First-principles data

Crystal	System	Theory	Remark	Result
bare Ru(0001) slab	N atom (bonded to N) of intact adsorbed N2, surface concentration Γ = 0.99 nm⁻²	PBEsol ΔSCF on r²SCAN+rVV10 geometries	not checked against measurements	core-level N 1s binding-energy shift (relative to N bonded to N in gaseous N2, after adding the adsorbate-free surface's work function) -6.06 eV
H-covered Si(110) with one H adsorbed on each first-layer Si atom	recoil ejection of SiH from the surface, kick 25° from the outward normal at a random open azimuth to the group SiH as a whole, which has 3 Si-Si bonds to the surface and whose Si lies 1.22 Å below the highest atom, 1.25 nm² cell at 0 K, one trajectory after a recoil of 11.61 eV	r²SCAN molecular dynamics	-	force pulling the SiH back (at 66.26 fs) 0.81 eV/Å; force pulling the SiH back (at 81.82 fs) 0.88 eV/Å; force pulling the SiH back (at 100.91 fs) 0.51 eV/Å